Compound & Space group & Case & Functional & Remark & Result \\
\hline
Pb$_{2}$MgZn$_{3}$S$_{6}$ & No. 6 & - & DFT-r2SCAN & - & volume 23.1 Å³ per atom \\
GaAl$_{4}$AsSb$_{4}$ & No. 44 & - & TASK & doubtful & mean electron mass 0.19 electron masses \\
BaCoO$_{2}$ & No. 129 & - & DFT-r2SCAN & not the ground state & density of states within about 0.2 eV of the Fermi level 0.541 states/eV per atom; spin polarisation near the Fermi level -99.97 %; largest spin moment on one atom 2.541 μB \\
K2NiF4-type calcium orthogermanate & No. 139 & uniaxial [110] strain of +1% & DFT (LDA) & - & computed smallest direct gap 3.713 eV \\